Within revPBE+D3(BJ), a sheet of GaSe (two layers, turned 180°, Se over Ga) is found to have a CBM depth below vacuum of 3.85 eV. A sheet of SnS2 (two layers, turned 180°, S over S) was studied in r2SCAN+rVV10, where its CBM depth below vacuum equals 5.30 eV. Within r2SCAN+D3(BJ), a sheet of InGaS2 (two layers, parallel, S over S) (remark: doubtful) is found to have a CBM depth below vacuum of 4.02 eV. Within PBE+D3(BJ), a sheet of dibismuth triselenide (Bi2Se3) is found to have a CBM depth below vacuum of 4.98 eV. A sheet of BiSbSeTe2 (bilayer, parallel stacking, Te over Se) was studied in optB86b-vdW (remark: doubtful), where its CBM depth below vacuum equals 4.59 eV. Within HSE, a sheet of Sb2Se2Te (double layer, interlayer rotation 180°, Se at the Sb top site) (remark: doubtful) is found to have a CBM depth below vacuum of 4.10 eV. Within PBE+D3(BJ), a sheet of Bi2MnTe4 (2L, θ = 0°, Te aligned over a deeper Te atom) is found to have a CBM depth below vacuum of 4.10 eV. Within HSE, a sheet of ScSbTe3 (bilayer, parallel stacking, Te over Sb) (remark: doubtful: the step to a band edge, which was taken from another method's bands, may not hold here) is found to have a CBM depth below vacuum of 3.33 eV.